DFT results

According to PBE, the (101̄0) face of ZnO (thickness t = 14.2 Å) has a specific surface energy of 0.85 J/m².
According to HSE06, the (100) face of rutile TiO₂ (P4₂/mnm) (thickness t = 6.9 Å) has a theoretical direct band gap of 3.735 eV. Experiment gives bulk TiO2 (rutile, P42/mnm) a smallest direct gap of 3.2 eV.
According to PBEsol, a neutral vacant In site in CuPt-type GaInAs₂ (relative to the pure elements, supercell of 28 atoms) has a formation energy of 2.85 eV.
At the PET-OMat-S (machine-learned potential) level, AlB2-type YB2 (P6/mmm) shows a formation enthalpy of -0.57 eV per atom.
According to SevenNet-l3i5+D3(BJ) (machine-learned potential), YTaCl₈ (P2) has a formation enthalpy of -1.77 eV per atom.
At the vdW-DF-cx level, the (010) surface of WMoGeSi3 (Amm2) (9.1 Å film) shows a WF of 4.46 eV.
At the PBE0@PBE level, the (010) face of TaNbO₅ (Cm) (thickness t = 3.9 Å) shows an electron affinity χ of 2.96 eV.
At the vdW-DF-cx level, a freestanding sheet of BN (P6̄m2) (1L) shows an ionization potential of 5.91 eV.